Simulation summary

crystal, symmetry, functional, formation energy [eV/atom]
Zn5Cu6Ge, "P2/m, monoclinic", PET-OMat-S (machine-learned potential), -0.1
Sn2Ge8S2TeSe7, "Pm, monoclinic", PET-OMat-S (machine-learned potential), -0.2